TaRu3 (Pm-3m) / r²SCAN / net magnetic moment μ 0.00 μB/atom
SrNiO3 (Pm-3m), (211) surface / r²SCAN / E_surf 0.90 J/m2
karelianite (V2O3) / HSE06 (remark: the magnetic order is undecided) / net magnetic moment μ 0.00 μB/atom
Cd2GeSiAs4 (I-4) / r²SCAN / shear modulus of elasticity 33 GPa / tensile modulus 84 GPa
stannite-type Cu2HgSnTe4 / r²SCAN+rVV10 / density ρ 6.67 g/cm3 / decomposition energy (negative if stable) 2 meV/atom / cohesive energy E_c 2.95 eV per atom [experimental value: density = 6.66 g/cm³ (tetragonal, directly measured density)]
Cu3Ga3Te4Se2 (C2) / a photovoltaic cell's simulation (drift-diffusion, with HSE06's gap and AMSET on r²SCAN's bands) / PCE under the lamp 11.9 % / fill factor under lamp illumination 66 % / J_sc/P_in under the lamp 450 mA/W / open-circuit voltage under lamp illumination 0.40 V
NdTiGe (P4/nmm) / PBEsol / formation energy per atom -0.66 eV per atom
ScNi5 (F-43m) / r²SCAN / maximum local moment m_max 0.86 Bohr magnetons / magnetisation μ_0M 0.36 T / absolute value of the spin polarization at E_F 79 % / energy of the lowest non-ferromagnetic order relative to the ferromagnetic state 16 meV per magnetic atom
cubic SrVO3 (Pm-3m) / r²SCAN+DMFT at 600 K / magnetic-ion contribution to the states at the poorer edge of that gap 0.00 %
CuZrTiS4 (Imma) / r²SCAN (remark: the magnetic order is undecided) / net magnetic moment μ 0.10 μB/atom
RbCu2S3 (Cmcm) / r²SCANh / net magnetic moment μ 0.00 μB/atom
Ba2ZnF6 (I4/mmm) / HSE06 / theoretical bandgap 7.34 eV
GaTh5Se4 (I4/m) / r²SCAN / shear modulus of elasticity 34 GPa / tensile modulus 92 GPa
Fe2Co3Si (Cmmm) / the RPA on formation and cohesion (on r²SCAN's orbitals) / cohesive energy E_coh from ACFDT-RPA 4.52 eV per atom
Fe3Co4Si (I4/mmm), (114) surface / learned potential, on a structure that it relaxed and DFT didn't / E_ads(H) from an ML potential on its own relaxed geometry without DFT relaxation -0.67 eV / E_ads(S) from an ML potential on its own relaxed geometry without DFT relaxation -2.43 eV / E_ads(H) − E_ads(S) from an MLIP (MLIP-relaxed structure, no DFT relaxation) 1.75 eV
Hf2CSb (P6_3/mmc) / optB86b-vdW / formation energy per atom -0.80 eV per atom